{"compound": "intermetallic Ba8RhAu4", "space_group": "R-3m", "system": "neutral Ba monovacancy (V_Ba) (3-fold site), 26-atom simulation cell", "method": "r2SCAN meta-GGA", "N(E) within ~0.4 eV of EF [states/eV per atom]": 0.697}